Computed values

- Rb2SrCdCl6 (space group Fm-3m): AK13 mean electron mass 0.75 electron masses
- Al4N3P (space group Pm): TASK mean electron mass 0.29 electron masses
- Ca2Si3GeO10 (space group P-1): r2SCAN+rVV10 mean electron mass 0.49 electron masses
- orthorhombic HgZn$_3$STe$_3$ (space group Amm2): r2SCAN+rVV10 mean electron mass 0.08 electron masses
- monoclinic Y$_2$HfTiN$_2$O$_4$ (space group C2): HSE06 hybrid DFT mean electron mass 0.78 electron masses
- orthorhombic Zr$_3$PbO$_8$ (space group C222): r2SCAN meta-GGA mean electron mass 1.89 electron masses
- monoclinic ZnC$_4$H$_4$Se$_2$S$_2$ (space group C2): r2SCAN meta-GGA (remark: doubtful) mean electron mass 1.75 electron masses
- monoclinic KAgZnS$_2$ (space group P2/c): DFT (PBEsol) (remark: doubtful: it relaxed to a cell whose proportions differ from the given one's by over 8%) mean electron mass 0.36 electron masses